First-principles data

* PbSiSe3 (space group C2/m): r²SCAN+rVV10 conduction-band effective mass 0.41 m0
* C4SBr4 (space group #7): r²SCAN+rVV10 conduction-band effective mass 1.10 m0